Calculated properties

DFT (r2SCAN) gives an In atom (neighbours O at 2.10, 2.10, 2.12, 2.15 and 2.18 Å; nearest metal In at 3.19 Å; 4.06 Å from the defect) at interstitial H (charge 0; as H on metal; nearest metals Zn at 2.0 Å, Ga at 2.5 Å, Zn at 2.6 Å, Ga at 2.8 Å and Ga at 3.2 Å) in a-InGaZnO4 (remark: a learned potential made the glass; the structure isn't a minimum in HSE06; this form is never the stable one in HSE06) a s-channel spin population in the atom's projector augmented-wave sphere of 0.002 electrons, an α minus β p-electron population in the atom's PAW sphere of 0.004 electrons and a d spin density integrated over the atom's PAW sphere of 0.003 electrons.